Calculated properties

compound, symmetry, functional, result
tetragonal NiPd3, I4/mmm, r2SCAN, field gradient Vzz (Ni) 1.85 ×10²¹ V/m²; field gradient's asymmetry (Ni) 0.00; quadrupole coupling size (Ni) 7.25 MHz; highest NQR line (Ni) 3.63 MHz
TiFe3Si2, P-3m1, r2SCAN, field gradient Vzz (Ti) -0.16 ×10²¹ V/m²; field gradient's asymmetry (Ti) 0.00; quadrupole coupling size (Ti) 0.957 MHz; highest NQR line (Ti) 0.205 MHz
Zr3NiIr2Al3, P-62m, r2SCAN, field gradient Vzz (Zr) 6.51 ×10²¹ V/m²; field gradient's asymmetry (Zr) 0.33; quadrupole coupling size (Zr) 27.7 MHz; highest NQR line (Zr) 8.14 MHz; field gradient Vzz (Ni) 2.75 ×10²¹ V/m²; field gradient's asymmetry (Ni) 0.00
monoclinic Y2NBr3, C2/m, r2SCAN+rVV10, field gradient Vzz (N) 1.89 ×10²¹ V/m²; field gradient's asymmetry (N) 0.26; quadrupole coupling size (N) 0.932 MHz; highest NQR line (N) 0.760 MHz
orthorhombic C4H7InO5, Cmcm, r2SCAN+rVV10, field gradient Vzz (In) -7.54 ×10²¹ V/m²; field gradient's asymmetry (In) 0.18; quadrupole coupling size (In) 141 MHz; highest NQR line (In) 23.4 MHz
orthorhombic Sr3SiP4, Pnma, r2SCAN, field gradient Vzz (Si) -3.23 ×10²¹ V/m²; field gradient's asymmetry (Si) 0.63
tetragonal CaMnAgP, P4/nmm, r2SCAN, field gradient Vzz (Ca) -1.54 ×10²¹ V/m²; field gradient's asymmetry (Ca) 0.00; quadrupole coupling size (Ca) 1.52 MHz; highest NQR line (Ca) 0.326 MHz; field gradient Vzz (Mn) 1.40 ×10²¹ V/m²; field gradient's asymmetry (Mn) 0.00
tetragonal La6Co13Pb, I4/mcm, r2SCAN, field gradient Vzz (Pb) -2.34 ×10²¹ V/m²; field gradient's asymmetry (Pb) 0.00
rhombohedral Ti2V3Cr, R-3m, r2SCAN, field gradient Vzz (Ti) 0.41 ×10²¹ V/m²; field gradient's asymmetry (Ti) 0.00; quadrupole coupling size (Ti) 2.45 MHz; highest NQR line (Ti) 0.525 MHz; field gradient Vzz (V) -0.37 ×10²¹ V/m²; field gradient's asymmetry (V) 0.65
wolframite indium niobate, -, r2SCAN, field gradient Vzz (In) 3.76 ×10²¹ V/m²; field gradient's asymmetry (In) 0.77; quadrupole coupling size (In) 70.2 MHz; highest NQR line (In) 11.1 MHz; field gradient Vzz (Nb) 5.70 ×10²¹ V/m²; field gradient's asymmetry (Nb) 0.51
La2Rh4Ge3P, P-4m2, r2SCAN, field gradient Vzz (La) -1.62 ×10²¹ V/m²; field gradient's asymmetry (La) 0.70; quadrupole coupling size (La) 8.07 MHz; highest NQR line (La) 1.64 MHz; field gradient Vzz (P) -3.52 ×10²¹ V/m²; field gradient's asymmetry (P) 0.00
orthorhombic RbLiTl2Se2, Pmc2_1, r2SCAN+rVV10, field gradient Vzz (Rb) -3.66 ×10²¹ V/m²; field gradient's asymmetry (Rb) 0.34; quadrupole coupling size (Rb) 11.8 MHz; highest NQR line (Rb) 6.01 MHz; field gradient Vzz (Li) 0.26 ×10²¹ V/m²; field gradient's asymmetry (Li) 0.04